{"formula": "α-cristobalite SiO2(101) with 4.9 single silanols per nm²", "case": "band of the bend of OH bonded to Si (the lower in wavenumber of 2 such; one mode per cell) at the reacting site before the step O-Ru(C5H5)* + H2O + H2O → O-Ru(OH)* + CpH + H2O (earlier: RuCp2 binds at O-H and loses Cp as CpH), 1.6 nm² cell", "xc": "r²SCAN+rVV10", "remark": "such values missed their lab check in r2SCAN+rVV10", "harmonic frequency ω [1/cm]": 989}
{"formula": "amorphous InGaZnO4 slab bearing 6.9 OH per square nanometer of surface", "case": "band of the W-F stretch of F bonded to W (the highest in wavenumber of 3 such; one mode per cell) at the reacting site before the step O-WF5* + H2O → O-WF4(OH)* + HF (earlier: WF6 binds at O-H and loses F as HF), supercell cross-section 1.2 nm²", "xc": "rev-vdW-DF2", "remark": "such values missed their lab check in r2SCAN+rVV10; one small patch, and a learned potential made the glass", "harmonic frequency ω [1/cm]": 648}
{"formula": "H:Si(001)-2×1", "case": "band of the rock of SiH2 bonded to two Si (one mode per cell) at the reacting site before the step H* + H* → H2(g) (with both atoms from the first of two neighbouring top atoms that aren't dimerised (SiH-H and SiH-H); each site atom also has an outer H), supercell cross-section 2.4 nm²", "xc": "rev-vdW-DF2", "remark": "less sure, as it couples to atoms that were held", "harmonic frequency ω [1/cm]": 368}
{"formula": "monoclinic HfO2", "case": "titanium at the hafnium position next to silicon at the hafnium position (Ti_Hf–Si_Hf), charge -1, C1 symmetry, local vibrational mode: the 3rd highest of 3, mainly a stretch of O-Si", "xc": "HSE06 at r²SCAN's lattice", "remark": "its lab check passed, but had no case like this; may lie within the host's longitudinal optical band", "harmonic frequency ω [1/cm]": 874}
{"formula": "hydroxylated (1-102) surface of α-Al2O3 at OH coverages of 4.1 nm⁻² (terminal) and 4.1 nm⁻² (bridging)", "case": "band of the Al-O stretch of O bonded to three Al and Hf (mixed with the Al-O stretch of OH bonded to Al; one mode per cell) at the reacting site after the step O-H* + HfCl4 → O-HfCl3* + HCl, supercell cross-section 1.2 nm²", "xc": "r²SCAN+rVV10", "remark": "such values missed their lab check in r2SCAN+rVV10; the product may have lower forms; less sure, as it couples to atoms that were held", "harmonic frequency ω [1/cm]": 651}
{"formula": "β-Si3N4(0001) functionalized with NH2 at 6.0/nm² and NH at 6.0/nm²", "case": "band of the bend of NH bonded to Hf and Si (one mode per cell) at the reacting site after the step N-Hf(NH2)(NEtMe)2* + NH3 → N-Hf(NH2)2(NEtMe)* + HNEtMe (earlier: Hf(NEtMe)4 binds at N-H and loses NEtMe as HNEtMe, then NH3 replaces the grafted group's NEtMe with NH2, releasing HNEtMe), supercell cross-section 1.5 nm²", "xc": "rev-vdW-DF2", "remark": "such values missed their lab check in r2SCAN+rVV10; the product may have lower forms", "harmonic frequency ω [1/cm]": 968}
{"formula": "4H-SiC", "case": "silicon on the carbon site next to gallium at the silicon position (Si_C–Ga_Si), 4H polytype, charge 0, Cs symmetry, local vibrational mode: the 2nd highest of 2, in a phonon gap", "xc": "DFT-r2SCAN", "remark": "its lab check passed, but had no case like this", "harmonic frequency ω [1/cm]": 663, "harmonic vibrational frequency with silicon-30 substituted for the defect's silicon-28 atom [1/cm]": 653, "harmonic vibrational wavenumber of the ³⁰Si-substituted defect (³⁰Si for ²⁸Si at one Si atom 2.15 Å from the defect's Si) [1/cm]": 657}
{"formula": "pristine Ru(0001) slab", "case": "band of the symmetric Ru-F stretch of F bonded to three Ru (2 modes per cell) at the reacting site after the step WF5* → WF4* + F* (earlier: WF6 dissociates at its bond to F), supercell cross-section 1.0 nm²", "xc": "r²SCAN+rVV10", "remark": "such values missed their lab check in r2SCAN+rVV10; the product may have lower forms", "harmonic vibrational frequency (intensity-weighted average) [1/cm]": 383}